DFT results

* CaPdAlSi<sub>2</sub> (103) surface (I-4m2): DFT (r2SCAN) surface energy 1.06 J/m2
* MgGe2Si6Se2 (P-3m1): r²SCAN+rVV10 mean surface energy of the equilibrium shape 1.27 J/m², share of the equilibrium shape on its main form of face 33 %, flatness of the equilibrium shape 1, elongation of the equilibrium shape 1.21, sphericity of the equilibrium shape 0.95, formation energy of a 5 nm particle -0.105 eV per atom